ordered Hf0.25Zr0.75Se2 in Pmmm, No. 47 by PBE (remark: doubtful) → DOS near EF (about ±0.4 eV) 0.391 states/eV per atom
Mo3VSe4Te4 in Cm, No. 8, under uniaxial strain of +0.5% in the [100] direction by rev-vdW-DF2 → DOS near EF (about ±0.4 eV) 0.482 states/eV per atom, strain energy 0.063 meV atom⁻¹, uniaxial stress (+ tensile, − compressive) 0.189 GPa